{"formula": "SrPu(PO4)2", "sg": "C2/m", "xc": "r²SCAN shifted to the HSE06 gap", "photon energy hν at the 1 per micron onset of direct absorption [eV]": 3.79, "computed absorption onset relative to the band gap [eV]": 0.82, "photon energy hν at the 10 per micron onset of direct absorption [eV]": 4.76, "α at 589 nm (direct transitions only) [per μm]": 0.00, "ideal solar cell efficiency η (thickness L = 0.5 μm, direct absorption) [%]": 1.2}
{"formula": "Ni13Al4Sb2Si2O28", "sg": "C2/m", "xc": "r²SCAN+U shifted to the HSE06 gap", "photon energy hν at the 1 per micron onset of direct absorption [eV]": 4.26, "computed absorption onset relative to the band gap [eV]": 0.57, "photon energy hν at the 10 per micron onset of direct absorption [eV]": 4.95, "α at 589 nm (direct transitions only) [per μm]": 0.00, "ideal solar cell efficiency η (thickness L = 0.5 μm, direct absorption) [%]": 0.0}
{"formula": "Rb2MgNiF6", "sg": "P4/mmm", "xc": "r²SCAN+U shifted to the HSE06 gap", "photon energy hν at the 1 per micron onset of direct absorption [eV]": 6.63, "computed absorption onset relative to the band gap [eV]": 0.11, "photon energy hν at the 10 per micron onset of direct absorption [eV]": 6.91, "α at 589 nm (direct transitions only) [per μm]": 0.00, "ideal solar cell efficiency η (thickness L = 0.5 μm, direct absorption) [%]": 0.0}
{"formula": "KPb2ScCl8", "sg": "P2/m", "xc": "r²SCAN+rVV10 shifted to the HSE06 gap", "photon energy hν at the 1 per micron onset of direct absorption [eV]": 4.38, "computed absorption onset relative to the band gap [eV]": 0.17, "photon energy hν at the 10 per micron onset of direct absorption [eV]": 4.65, "α at 589 nm (direct transitions only) [per μm]": 0.00, "ideal solar cell efficiency η (thickness L = 0.5 μm, direct absorption) [%]": 0.0}
{"formula": "double perovskite Sr2NdSbO6", "xc": "r²SCAN shifted to the HSE06 gap", "remark": "4f levels left out", "photon energy hν at the 1 per micron onset of direct absorption [eV]": 6.02, "computed absorption onset relative to the band gap [eV]": 0.47, "photon energy hν at the 10 per micron onset of direct absorption [eV]": 6.34, "α at 589 nm (direct transitions only) [per μm]": 0.00, "ideal solar cell efficiency η (thickness L = 0.5 μm, direct absorption) [%]": 0.0}
{"formula": "Rb2LiGaF6", "sg": "R-3m", "xc": "r²SCAN shifted to the HSE06 gap", "photon energy hν at the 1 per micron onset of direct absorption [eV]": 9.15, "computed absorption onset relative to the band gap [eV]": 0.26, "photon energy hν at the 10 per micron onset of direct absorption [eV]": 9.61, "α at 589 nm (direct transitions only) [per μm]": 0.00, "ideal solar cell efficiency η (thickness L = 0.5 μm, direct absorption) [%]": 0.0}
{"formula": "BiMnO2Cl", "sg": "P2_1/m", "xc": "r²SCAN+U+rVV10 shifted to the HSE06 gap", "photon energy hν at the 1 per micron onset of direct absorption [eV]": 3.97, "computed absorption onset relative to the band gap [eV]": 0.14, "photon energy hν at the 10 per micron onset of direct absorption [eV]": 4.72, "α at 589 nm (direct transitions only) [per μm]": 0.00, "ideal solar cell efficiency η (thickness L = 0.5 μm, direct absorption) [%]": 0.0}
{"formula": "CsTm(SeO3)Cl2", "sg": "P2_1/c", "xc": "r²SCAN shifted to the HSE06 gap", "remark": "4f levels left out", "photon energy hν at the 1 per micron onset of direct absorption [eV]": 6.03, "computed absorption onset relative to the band gap [eV]": 0.05, "photon energy hν at the 10 per micron onset of direct absorption [eV]": 6.42, "α at 589 nm (direct transitions only) [per μm]": 0.00, "ideal solar cell efficiency η (thickness L = 0.5 μm, direct absorption) [%]": 0.0}